* Pd2CuZn (space group P4/mmm): r2SCAN formation energy -0.41 eV per atom
* Ba2 Cd1 (space group I4/mmm, tetragonal): r2SCAN formation energy -0.26 eV per atom
* Ca1 I1 Sb1 Se2 (space group C2/m, monoclinic): r2SCAN+rVV10 formation energy -1.14 eV per atom
* In1 Sb1 Se1 (space group P3m1, trigonal): r2SCAN+rVV10 formation energy -0.41 eV per atom
* La3CuAl3Ge2 (space group P-62m): PBEsol formation energy -0.62 eV per atom
* Au1 C4 Rb1 (space group P6/mmm, hexagonal): r2SCAN+rVV10 formation energy -0.11 eV per atom
* B1 Be1 W1 (space group P-6m2, hexagonal): r2SCAN formation energy -0.29 eV per atom
* Li2 O6 Te1 W1 (space group R3, rhombohedral): r2SCAN formation energy -1.97 eV per atom
* Be2 Ge1 Pd2 (space group I4/mmm, tetragonal): r2SCAN formation energy -0.22 eV per atom
* B3 Ca3 La2 O12 Y1 (space group C2, monoclinic): r2SCAN formation energy -3.31 eV per atom
* As1 Na8 Pd3 (space group R-3m, rhombohedral), without spin polarization: r2SCAN formation energy -0.20 eV per atom
* cubic NiP₂: r2SCAN formation energy -0.43 eV per atom; vs expt.: NiP2 (C2/c): formation enthalpy = -40 kcal/mol (298 K)
* iridarsenite (IrAs₂): r2SCAN formation energy -0.56 eV per atom
* Cd2 O4 Si1 (space group Fddd, orthorhombic): r2SCAN formation energy -2.07 eV per atom
* S2 Se1 Zr1 (space group Pm, monoclinic): HSE06+D3 formation energy -1.39 eV per atom
* Ac2 Cs1 Cu1 S1 Se3 (space group Cmcm, orthorhombic): r2SCAN formation energy -1.85 eV per atom
* Ag1 Br1 I1 (space group Cm, monoclinic): LDA formation energy -0.16 eV per atom
* KIrB (space group P4/nmm): PBEsol formation energy -0.17 eV per atom
* Lu4 Re1 Te2 (space group R-3m, rhombohedral): r2SCAN+rVV10 formation energy -0.44 eV per atom
* CsAgHg3O4 (space group P-421m): r2SCAN formation energy -0.52 eV per atom
* Ag2 I4 Zn1 (space group I-4, tetragonal): r2SCAN+rVV10 formation energy -0.44 eV per atom
* B1 Ba1 H1 O2 (space group P2₁/c, monoclinic): r2SCAN formation energy -2.25 eV per atom
* Ga7 P9 Zn2 (space group Imm2, orthorhombic): r2SCAN formation energy -0.40 eV per atom
* PaSi (space group Cmcm): r2SCAN formation energy -0.46 eV per atom